Relaxed structures from a DFT study of C2H4 adsorbed on bare GaN(10-10)

They can include metastable forms and reference structures, such as a clean host or a free molecule. Learned potentials proposed many of the starting structures, and made any amorphous part.

A slab (C2Ga48H4N48), relaxed in r2SCAN+rVV10 with the first 48 atoms held:
102
Lattice="10.8451 0 0 -4.9375 9.0948 0 0 0 30" pbc="T T F"
N 8.517 0.959 5
N 0.464 2.475 5
N 3.256 3.991 5
N 6.048 5.507 5
N -2.005 7.022 5
N 0.787 8.538 5
Ga 1.319 0.9 5.248
Ga 4.111 2.416 5.248
Ga 6.903 3.932 5.249
Ga -1.15 5.448 5.248
Ga 1.642 6.963 5.248
Ga 4.434 8.479 5.248
Ga 6.825 0.746 5.797
Ga -1.228 2.262 5.797
Ga 1.564 3.777 5.797
Ga 4.356 5.293 5.797
Ga -3.697 6.809 5.797
Ga -0.904 8.325 5.797
N 3.105 0.939 5.881
N 5.897 2.455 5.882
N -2.155 3.97 5.882
N 0.637 5.486 5.881
N 3.429 7.002 5.881
N -4.624 8.518 5.881
N 7.118 0.207 7.729
N -0.935 1.723 7.729
N 1.857 3.238 7.729
N 4.649 4.754 7.729
N -3.404 6.27 7.729
N -0.612 7.786 7.729
Ga -0.011 0.02 7.779
Ga 2.781 1.536 7.779
Ga 5.574 3.052 7.779
Ga -2.48 4.567 7.779
Ga 0.313 6.083 7.779
Ga 3.105 7.599 7.779
N 1.699 0.199 8.649
Ga 8.215 1.515 8.622
N 4.491 1.715 8.649
Ga 0.163 3.03 8.622
N 7.283 3.232 8.65
Ga 2.955 4.546 8.622
N -0.769 4.747 8.649
Ga 5.747 6.062 8.622
N 2.023 6.262 8.649
Ga -2.306 7.577 8.622
N 4.815 7.778 8.649
Ga 0.486 9.093 8.622
Ga 1.395 0.761 10.495
N 8.519 0.953 10.48
Ga 4.19 2.269 10.507
N 0.464 2.474 10.48
Ga 6.974 3.794 10.509
N 3.26 3.986 10.481
Ga -1.073 5.307 10.507
N 6.053 5.514 10.482
Ga 1.719 6.828 10.508
N -2.003 7.018 10.471
Ga 4.515 8.332 10.507
N 0.779 8.538 10.482
Ga 6.804 0.775 11.347
Ga 9.593 2.299 11.34
Ga 1.546 3.818 11.34
Ga 4.344 5.327 11.348
N 3.082 0.955 11.401
N 5.88 2.479 11.406
N 8.672 3.996 11.395
N 0.625 5.515 11.396
Ga -3.688 6.838 11.378
N 3.417 7.03 11.405
Ga -0.934 8.334 11.378
N -4.625 8.546 11.4
N 7.13 0.183 13.246
N 9.918 1.701 13.239
N 1.871 3.22 13.24
N 4.663 4.731 13.247
N -3.381 6.256 13.236
N -0.612 7.759 13.235
Ga 2.815 1.519 13.276
Ga 5.582 3.019 13.342
Ga 8.367 4.544 13.324
Ga 0.331 6.068 13.324
Ga 3.126 7.573 13.341
Ga 5.894 9.077 13.274
Ga 5.334 0.127 13.866
Ga 8.13 1.664 13.87
Ga 0.076 3.19 13.851
Ga 2.876 4.699 13.872
Ga 5.688 6.208 13.865
N 1.688 0.22 14.107
N 4.478 1.707 14.136
N 7.276 3.235 14.134
N -0.777 4.76 14.117
N 2.023 6.271 14.135
N 4.828 7.787 14.135
Ga -2.286 7.541 14.204
C 1.667 0.25 15.623
H 0.631 0.286 15.98
H 2.184 1.144 15.989
C -2.566 8.056 16.095
H -3.212 7.392 16.672
H -1.66 8.238 16.673
